Simulation summary

rubidium zinc bromide (space group P2₁/m), (011) slab / r²SCAN / surface energy: 0.10 J/m²
BiCuCl₂F₂ (space group C2/c), (001) slab / r²SCAN / surface energy: 0.01 J/m²
Y2RhAs2 (space group P63/mmc) / r²SCAN / formation energy: -1.40 eV per atom
Pd₄Pt₄Sn (space group I4/mmm) / r²SCAN / formation energy: -0.20 eV per atom
CuBe₄AlO₆ (space group P6₃/mmc) / r2SCAN+U / shear modulus: 126 GPa / Young's modulus: 315 GPa
Pt₂Sn (space group I4/mmm) / a learned potential, on a structure that the potential relaxed and DFT didn't / volume by a learned potential, on a structure that it relaxed and DFT didn't: 18.76 Å³ per atom / formation energy by a learned potential, on a structure that it relaxed and DFT didn't: -0.328 eV per atom / energy above rivals by a learned potential, on a structure that it relaxed and DFT didn't: 149 meV per atom
BiHf₁₆Ti₅O₄₄ (space group P1) / r²SCAN / formation energy: -3.53 eV per atom
KTiRu₂O₆ (space group Cmcm), (001) slab / r²SCAN / surface energy: 0.35 J/m²